Computed values

Within r2SCAN, hexagonal GdPtSn (P-62m) (remark: the magnetic order is undecided) is found to have a magnetic moment of 2.40 Bohr magnetons per atom.